Computed values

AuAsO4 (C2/c) was studied in r²SCAN, where its shear modulus equals 15.7 GPa, its Young's modulus equals 39.7 GPa, its Poisson ratio equals 0.27, its density equals 6.06 g/cm³, its hydrostatic bulk modulus equals 20.8 GPa and its universal anisotropy index equals 8.1.
Within r²SCAN, NaNiIO6 (P312, no. 149) is found to have a shear modulus of 40.6 GPa, a Young's modulus of 102 GPa, a Poisson ratio of 0.26, a density of 4.62 g/cm³, a hydrostatic bulk modulus of 50.9 GPa and a universal anisotropy index of 3.5.
Within r²SCAN, RhPd2Pt6 (C2/m, no. 12) is found to have a shear modulus of 74.7 GPa, a Young's modulus of 203 GPa, a Poisson ratio of 0.36, a density of 18.1 g/cm³, a hydrostatic bulk modulus of 237 GPa and a universal anisotropy index of 0.78.
Within r²SCAN, CoPt2Cu (P4/mmm, no. 123) is found to have a shear modulus of 90.6 GPa, a Young's modulus of 239 GPa, a Poisson ratio of 0.32, a density of 15.9 g/cm³, a hydrostatic bulk modulus of 222 GPa and a universal anisotropy index of 0.75.
Within r2SCAN+rVV10, Mn2NbSe6 (C2/m, no. 12) is found to have a shear modulus of 20.9 GPa, a Young's modulus of 52.2 GPa, a Poisson ratio of 0.25, a density of 5.72 g/cm³, a hydrostatic bulk modulus of 30.5 GPa and a universal anisotropy index of 2.3.
Ag7SbSe6 (R3, no. 146) was studied in r²SCAN, where its shear modulus equals 7.2 GPa, its Young's modulus equals 20.8 GPa, its Poisson ratio equals 0.44, its density equals 7.10 g/cm³, its hydrostatic bulk modulus equals 54.1 GPa and its universal anisotropy index equals 7.6.
Within r2SCAN+rVV10, (C3H5ON2)(NO3) (Cc, no. 9) is found to have a shear modulus of 10.7 GPa, a Young's modulus of 27.5 GPa, a Poisson ratio of 0.29, a density of 1.82 g/cm³, a hydrostatic bulk modulus of 18.8 GPa and a universal anisotropy index of 2.5.
Within r²SCAN, Mg7Au2 (P-3m1, no. 164) is found to have a shear modulus of 20.3 GPa, a Young's modulus of 54.4 GPa, a Poisson ratio of 0.34, a density of 5.24 g/cm³, a hydrostatic bulk modulus of 56.3 GPa and a universal anisotropy index of 2.0.
Within r²SCAN, Ni4Sn3Sb (Pmm2, no. 25) is found to have a shear modulus of 59.0 GPa, a Young's modulus of 153 GPa, a Poisson ratio of 0.30, a density of 8.71 g/cm³, a hydrostatic bulk modulus of 127 GPa and a universal anisotropy index of 0.57.
C8H6Br2Cu2N4 (P2_1/c, no. 14) was studied in r2SCAN+rVV10, where its shear modulus equals 6.6 GPa, its Young's modulus equals 17.9 GPa, its Poisson ratio equals 0.35, its density equals 2.74 g/cm³, its hydrostatic bulk modulus equals 19.8 GPa and its universal anisotropy index equals 9.9.
Within r²SCAN, Sc6CuSn2 (P-62m, no. 189) is found to have a shear modulus of 34.6 GPa, a Young's modulus of 89.7 GPa, a Poisson ratio of 0.30, a density of 4.69 g/cm³, a hydrostatic bulk modulus of 71.0 GPa and a universal anisotropy index of 3.6.
La2(SO4)3 (C2/c) was studied in r²SCAN, where its shear modulus equals 26.8 GPa, its Young's modulus equals 68.8 GPa, its Poisson ratio equals 0.29, its density equals 3.74 g/cm³, its hydrostatic bulk modulus equals 51.6 GPa and its universal anisotropy index equals 1.1. As measured, it has a density of 3.6 g/cm³ (given as specific gravity).
Within r²SCAN, Mn2Co4GaAl (P4/mmm, no. 123) is found to have a shear modulus of 109 GPa, a Young's modulus of 275 GPa, a Poisson ratio of 0.26, a density of 8.06 g/cm³, a hydrostatic bulk modulus of 194 GPa and a universal anisotropy index of 1.3.
Within r²SCAN, Mg6ZnIn (P4/mmm) is found to have a shear modulus of 22.1 GPa, a Young's modulus of 57.1 GPa, a Poisson ratio of 0.29, a density of 3.22 g/cm³, a hydrostatic bulk modulus of 45.4 GPa and a universal anisotropy index of 0.33.
Within r²SCAN, La2MgPt3Zn4 (P-4m2) is found to have a shear modulus of 27.3 GPa, a Young's modulus of 74.8 GPa, a Poisson ratio of 0.37, a density of 9.68 g/cm³, a hydrostatic bulk modulus of 97.7 GPa and a universal anisotropy index of 0.48.
Sc6Co2Si (Immm, no. 71) was studied in r²SCAN, where its shear modulus equals 44.5 GPa, its Young's modulus equals 114 GPa, its Poisson ratio equals 0.28, its density equals 4.04 g/cm³, its hydrostatic bulk modulus equals 85.7 GPa and its universal anisotropy index equals 0.13.